Computed values

DFT-PBEsol run on Rh [Fm-3m, #225], Cl interstitial at the (1/2)⟨110⟩ dislocation of 60° character, 1/2⟨110⟩(111) slip system, dislocation line along ⟨110⟩, one defect every 8.0 Å along the dislocation finished: nearest-neighbor distance of Cl at the dislocation core = 2.19 Å, Löwdin charge on Cl at the dislocation core = 0.27 e, lowest-energy site to core center distance = 3.8 Å, Voronoi excess volume of its most favourable core site before segregation = 3.6 %
DFT-r2SCAN run on Ge [Fd-3m, #227], interstitial chlorine atom at a 30° Shockley partial dislocation, Burgers vector 1/6⟨112⟩, line along ⟨110⟩, glide plane (111), core structure: glide set, with its core atoms paired along the line, one defect per 16.1 Å of line finished: nearest-neighbor distance of Cl in bulk, q = +1 = 2.27 Å, Löwdin partial charge of Cl in the bulk for the +1 charge state = -0.06 e
DFT-PBEsol run on Cu [Fm-3m], interstitial Cl at the 1/2⟨110⟩ edge dislocation, Burgers vector 1/2⟨110⟩, line along ⟨112⟩, glide plane (111), one defect per 8.7 Å of line finished: shortest interatomic distance to Cl in the bulk crystal = 2.1 Å, q_Löwdin(Cl), bulk = -0.29 e
DFT-PBEsol run on Mo [Im-3m, #229], Cl in an interstitial site at the mixed dislocation with b = (1/2)⟨111⟩ and a 71° angle between line and Burgers vector, 1/2⟨111⟩(110) slip system, dislocation line along ⟨111⟩, one defect every 8.1 Å along the dislocation finished: shortest interatomic distance to Cl in the bulk crystal = 2.15 Å, q_Löwdin(Cl), bulk = 0.50 e